Simulation summary

compound, symmetry, case, method, remark, result
MgYZn₂Pb, I-4m2, -, HSEsol, -, calculated bandgap 0.0 eV
ordered Mg₀.₄Cd₀.₆Se, R-3m, constrained to the Mg₂Cd₃S₅ lattice, HSE06, -, calculated bandgap 1.2 eV
CaAl₂Ge₂O₈, P-3, -, PBEsol, -, G_VRH 38.84 GPa; polycrystalline Young's modulus (Hill) 102.7 GPa; stiffness matrix element C11 170.9 GPa; stiffness matrix element C12 82.47 GPa; stiffness matrix element C13 54.97 GPa; stiffness matrix element C33 147.8 GPa
MgPSe, Pmn2₁, -, HSE06, -, N(E) within ~0.2 eV of EF 0.244 states/eV per atom
Cu₂HgSnSe₃Te, Cm, "(010) biaxial strain, ε = -0.5%", PBEsol, -, cell volume per atom 25 Å³/atom
ordered GaSe₀.₅S₀.₅, R3m, -0.5% axial strain in the [1-100] direction, LDA, -, calculated bandgap 1.0 eV
ZnHfSiO5, C2/c, -, r2SCAN+D3(BJ)-ATM, -, effective mass of electrons 0.50 m0
SrZnInGa₂, Imm2, -, WC, -, calculated bandgap 0.0 eV
SeOCl2, P21/m, -, HSE06+D3, -, calculated bandgap 4.4 eV
HfNb₅, C2/m, -, r2SCAN, -, minimum optical phonon frequency ω_min at the Γ point (imaginary modes negative) 93.04 1/cm
Pb₂BiNbO₆, R3, -, r2SCAN+rVV10, -, cell volume per atom 16 Å³/atom
MgZn₂Be₃As₃H₃, R3, -, r2SCAN, -, calculated bandgap 0.0 eV
barium aluminum tantalate, Fm-3m, external pressure of 2 GPa, LDA, -, calculated minimum direct band gap 3.675 eV
SrMgNiGa, R3m, -, rVV10, -, calculated bandgap 0.0 eV
AgInTe2, I-42d, -, HSE06, -, minimum optical phonon frequency ω_min at the Γ point (imaginary modes negative) 32.25 1/cm
ZrMo₂Si₆, C222, -, PBEsol, "doubtful: the average over energy may be far from the value at the Fermi level itself, and can even change the other way", N(E) within ~0.2 eV of EF 0.293 states/eV per atom
MnScAlS2Se2, P1, -, PBEsol, -, formation energy -1.0 eV atom⁻¹
PbCdSTe, P3m1, -, PET-OMAD-S (machine-learned potential), doubtful: the cell is unstable against strain in DFT, stiffness matrix element C11 51.03 GPa; stiffness matrix element C12 25.13 GPa; stiffness matrix element C13 18.47 GPa; stiffness matrix element C33 49.34 GPa; stiffness matrix element C44 -14.65 GPa
Hf2CoN, Cmcm, "-2.4% uniaxial strain along [010], other dimensions held", HSEsol, -, calculated bandgap 0.0 eV
AuPbCl3, Pm, -, LDA, -, calculated minimum direct band gap 3.122 eV
SrCaAg2Au2Si4, C222, -, MACE-MPA-0 (machine-learned potential), -, cell volume per atom 20 Å³/atom
Ru₂IrNi₂Al₅, P4mm, -, rVV10, doubtful: it includes the strain energy of another functional's geometry, formation energy -0.7 eV atom⁻¹
ordered In₀.₇₅Al₀.₂₅P₀.₅As₀.₅, Cm, -, r2SCAN, -, calculated bandgap 1.0 eV
Ag2CdGeTe4, I-4, -, PBEsol, -, formation energy -0.1 eV atom⁻¹